First-principles data

We ran r2SCAN meta-GGA on monoclinic Na2K2CsH5 in C2/m and found that its lowest Γ-point phonon frequency excluding acoustic modes (imaginary reported as negative) is 34.58 1/cm.
We ran DFT-LDA on trigonal Sn3HfSe8 in P-3m1 and found that its average volume per atom is 24.4 Å³ per atom.
We ran vdW-DF-cx on orthorhombic PtIrWV in Pmmm and found that its theoretical band gap is 0.00 eV.
When monoclinic CsBr2 in C2/m is calculated with HSE06 hybrid DFT, the a-axis length is 9.406 angstrom, the length of lattice vector b is 6.860 angstrom, the lattice parameter c is 8.980 angstrom, the theoretical density is 3.356 g/cm^3, the mean distance to the closest neighbouring atom is 2.998 angstrom and the mean Cs–neighbor distance (8 nearest neighbors) is 3.779 angstrom.
We ran DFT (PBEsol) on Cu3Ga in Pm-3m (remark: without LO-TO splitting) and found that its highest optical phonon frequency at Γ is 235 1/cm.
When double perovskite YNaCs2Cl6 is calculated with r2SCAN meta-GGA, the theoretical band gap is 5.65 eV.
We ran r²SCAN-L on tetragonal CuAgYSi2 in I-4m2 and found that its formation energy from the elements is -0.41 eV per atom.
When TeO3 in R-3c (+1.5% uniaxial strain along [0001]) is calculated with PBEsol+D3(BJ), the theoretical minimum vertical band gap is 1.410 eV.
We ran HSE06 hybrid DFT on MgGa2Se3Te in P1 and found that its theoretical band gap is 2.57 eV.
When tetragonal Rh3V2Mg in P4/mmm is calculated with PET-OMat-S (machine-learned potential), the average volume per atom is 14.3 Å³ per atom.
When rhombohedral TeS2 in R-3m (-3% biaxial strain in the (0001) plane, other dimensions held) is calculated with rVV10, the lowest Γ-point phonon frequency excluding acoustic modes (imaginary reported as negative) is 88.83 1/cm.
When LiZn2AlSe4 in I-4 is calculated with DFT (PBEsol) (remark: without LO-TO splitting), the highest optical phonon frequency at Γ is 384 1/cm.
We ran DFT (PBEsol) on Lu3AgGa2 in P4/mmm and found that its formation energy from the elements is -0.49 eV per atom.
We ran r²SCAN+SOC on monoclinic Sc3YGe4 in Cm and found that its average volume per atom is 20.0 Å³ per atom.
When tetragonal La2SbSe in P4/mmm is calculated with LDA (VWN), the average DOS within approximately ±0.2 eV of the Fermi level is 0.480 states/eV per atom and the Fermi-surface average of v_F is 5.568 10⁵ m/s.
We ran r2SCAN meta-GGA on orthorhombic Ga2SeTe2 in Imm2 (+1% biaxial strain in the (001) plane) and found that its average volume per atom is 30.6 Å³ per atom.